Calculated properties

r2SCAN+rVV10 predicts that YI3 (space group R-3) has a magnetic moment of 0.0 μB per atom. r2SCAN+U predicts that LaMn2AsF4 (space group Pmmm) has a magnetic moment of 0.0 μB per atom. DFT (PBE) gives UAs (space group R-3m) a magnetic moment of 0.0 μB per atom. DFT (r2SCAN) gives Rb3ZnF5 (space group P4/mmm) a magnetic moment of 0.0 μB per atom. DFT (PBE) gives cubic Ti2C a magnetic moment of 0.0 μB per atom. DFT (r2SCAN) predicts that CeB2C2 (space group Pbam) has a magnetic moment of 0.0 μB per atom. DFT (PBE) gives CsBSe3 (space group P2_1/c) a magnetic moment of 0.0 μB per atom. hybrid DFT (HSE06) predicts that TlCuThSe3 (space group Cmcm) has a magnetic moment of 0.0 μB per atom.